* MgIn2N2 (R-3m): hybrid DFT (HSE06) assured density-of-states mass of the holes in HSE06 3.82 mₑ